Simulation summary

VS2N3Br2 [P-1]; DFT-r2SCAN; theoretical largest energy gap near the Fermi level: 0.809 eV; theoretical energy separation between the highest filled and lowest empty states: 0.809 eV
MgCu2P2O8 [P1], P_{Cu}^{0} defect (site 2 of 2), 26-atom supercell; GAM; theoretical largest energy gap near the Fermi level: 2.147 eV; theoretical energy separation between the highest filled and lowest empty states: 0.339 eV
Al2AsSb [Pm], In_{Al} defect (site 1 of 6), sublattice concentration 1/12; r2SCAN0; theoretical largest energy gap near the Fermi level: 2.099 eV; theoretical energy separation between the highest filled and lowest empty states: 2.099 eV
CsRhSe2 [R3m]; DFT-HSE06; theoretical largest energy gap near the Fermi level: 1.856 eV; theoretical energy separation between the highest filled and lowest empty states: 1.856 eV